First-principles data

* LaHgPb (space group P6₃mc): DFT-r2SCAN bulk modulus 51 GPa
* C₁₀Br₂₂ (space group P1̄): r2SCAN+D3(BJ) volume 25.0 Å³/atom
* CsKOsO₄ (space group I4̄): SOGGA11-X theoretical smallest direct gap 4.663 eV
* VMoP₂ (space group P6̄m2): DFT-HSE06 (remark: doubtful: it includes the strain energy of another functional's geometry) energy relative to the P63/mmc order 38.90 meV/atom
* MoTe2F (space group R-3m): WC theoretical band gap 0.00 eV
* Y₅CoHg₄ (space group P4/mmm), at 0.5 GPa: DFT-HSE06 theoretical band gap 0.00 eV
* Hf₂MoGe₂ (space group P4/mbm): PBEsol+DMFT largest lasting moment of a d shell in the paramagnet 0.034 μB, largest instantaneous moment of a d shell 1.722 μB, mass enhancement of the quasiparticles 1.064
* Ga₂Al₅Sb₇ (space group R3m), +1% biaxial strain in the (0001) plane: DFT-r2SCAN strain normal to the (0001) plane -0.486 %
* IrRh₆In (space group P4/mmm): DFT-r2SCAN energy of formation -0.12 eV/atom
* TiWMn (space group I4mm), +2% biaxial strain in the (110) plane, other dimensions held: DFT-PBEsol density of states within about 0.2 eV of the Fermi level 0.449 states/eV per atom, mean Fermi velocity 5.130 10⁵ m/s, energy relative to the unstrained cell 16.59 meV/atom, mean in-plane stress, positive in tension 9.480 GPa
* InAl₂Sb₃ (space group Imm2): SevenNet-0+D3(BJ) (machine-learned potential) elastic Debye temperature 186.2 K
* CuNi₂In (space group I4̄m2): DFT-r2SCAN theoretical band gap 0.00 eV
* Sr2Cu2SiGe5 (space group Amm2): MACE-MPA-0 (machine-learned potential) lowest optical phonon at the zone centre (negative if imaginary) 63.92 cm⁻¹
* ZrNbZn6 (space group Cmmm), Cmmm order: HISS theoretical band gap 0.00 eV
* Ge3SnSe2Te2 (space group P4mm): MS0 theoretical smallest direct gap 0.480 eV
* ZrTi2Se6 (space group C2/m), -2% biaxial strain in the (001) plane: rev-vdW-DF2 volume 23.3 Å³/atom
* InAl₃P₃Sb (space group Pmm2), -1% uniaxial strain along [001]: GW (G₀W₀@PBE) theoretical band gap 1.55 eV
* Mg₂ZrSnO₆ (space group R3): DFT-r2SCAN elastic constant C33 269.7 GPa, elastic constant C44 100.3 GPa, Poisson's ratio (Hill average) 0.265, longitudinal speed of sound in a polycrystal 7.587 km/s, transverse speed of sound in a polycrystal 4.287 km/s, elastic Debye temperature 632.3 K
* ordered Mg₀.₅Cd₀.₅Se (space group R3m): DFT-PBEsol volume 27.2 Å³/atom
* Mn₃FePd₄ (space group P4/mmm): DFT-PBEsol (remark: not the ground state) shear modulus (Hill average) 64.45 GPa, Young's modulus (Hill average) 170.9 GPa, elastic constant C11 249.9 GPa, elastic constant C12 78.51 GPa, elastic constant C13 152.1 GPa, elastic constant C33 215.8 GPa
* Ti4IrNi3 (space group R-3m), +1.6% biaxial strain in the (0001) plane: HSE03 volume 13.9 Å³/atom
* VRuPd₂ (space group P4/mmm): DFT-r2SCAN energy of formation -0.13 eV/atom
* Cu₄Co₃IrTe₈ (space group R3̄m): DFT-r2SCAN density of states within about 0.4 eV of the Fermi level 0.296 states/eV per atom
* TlBiCl6 (space group R-3m): PET-OMat-S (machine-learned potential) lowest optical phonon at the zone centre (negative if imaginary) -49.22 cm⁻¹